DFT results

Q: What does r2SCAN-D4//PBE0-D3(BJ) give for the gas-phase reaction PH2(tBu) + NH3 → PH(tBu)(NH2) + H2 (remark: not checked against measurements)?
A: The reaction enthalpy ΔHr at T = 298 K is 19.6 kJ mol⁻¹.